Task: estimate the optB88-vdW result for neutral Vac_Zn (next to 6 Al, 4 Ti and 2 Zn) in Ti₂Zn₃Al₃ (Pmmm, orthorhombic) (simulation box of 32 atoms) (remark: doubtful: the average over energy may be far from the value at the Fermi level itself, and can even change the other way).
Answer: density of states within about 0.4 eV of the Fermi level 0.414 states/eV per atom

Task: estimate the DFT-PBEsol result for a (101̄0)-oriented surface of Co₂NiGa₃ (P3̄m1, trigonal) (d_slab = 10.5 Å).
Answer: surface energy 1.79 J/m²

Q: What does r2SCAN+D3(BJ)+SOC give for CaTiIr₂Ge (I4̄m2, tetragonal)?
A: The volume is 18.2 Å³ per atom.

Task: estimate the HSE06+D3 result for a sheet of Hf2S3Se (P21/m) (3 layers).
Answer: cleavage energy 0.25 J/m²

Task: estimate the HISS result for a (110)-oriented surface of TaNbCrFe (P4mm, tetragonal) (d_slab = 8.6 Å).
Answer: work function 4.59 eV

Task: estimate the DFT-r2SCAN result for Ir_Co in MgLa₂CoO₆ (R3̄, rhombohedral) (1 out of 4).
Answer: substitution energy 0.83 eV

Task: estimate the MACE-MPA-0 (machine-learned potential) result for Fe₃Co₂PtNi₆ (Pm, monoclinic).
Answer: transverse speed of sound in a polycrystal 2.948 km/s and elastic Debye temperature 432.6 K

Q: What does DFT-r2SCAN give for Fe₂Ni₁₀AsP (I4/mmm, tetragonal)?
A: The density of states within about 0.4 eV of the Fermi level is 0.492 states/eV per atom, the spin polarisation near the Fermi level is -31.01 % and the largest spin moment on one atom is 3.354 μB.